DFT results

DFT-r2SCAN gives a neutral Bi vacancy in Sc5Ni2Bi [I4/mcm] (32-atom cell) a DOS within ~0.4 eV of E_F of 1.015 states/eV per atom.
DFT-r2SCAN predicts that Cu15PdSr16 [P-6m2] has a DOS within ~0.4 eV of E_F of 0.551 states/eV per atom.
TM predicts that Ag14GaGe [Amm2] has a DOS within ~0.4 eV of E_F of 0.293 states/eV per atom.
DFT-HSE06 gives arsenic-site tin (site 1 of 4) in AlAs4In5N2 [P3m1] (1/12 substitution) a DOS within ~0.4 eV of E_F of 0.102 states/eV per atom.
DFT-HSE06 gives La5Nb2O12 [C2/m] a DOS within ~0.4 eV of E_F of 0.080 states/eV per atom.
r2SCAN+rVV10 gives a neutral missing tantalum atom in Fe4TaV [F-43m] (24-atom host supercell) (remark: doubtful) a DOS within ~0.4 eV of E_F of 0.813 states/eV per atom, a spin polarisation of the electronic states near the Fermi level of -17.23 %, a total spin moment per cell of 24.43 μB and a largest atomic spin magnetic moment of 2.385 μB.
DFT (LDA) predicts that a neutral missing nitrogen atom in Hf3N [P6322] (24-atom host supercell) has a DOS within ~0.4 eV of E_F of 0.672 states/eV per atom.
DFT-HSE06 gives Si3Y [I4/mmm] a DOS within ~0.4 eV of E_F of 0.299 states/eV per atom.